Computed values

With r2SCAN, we obtain for the (100) surface of bismuth niobate [P2/c, monoclinic] a surface energy γ of 0.57 J m-2.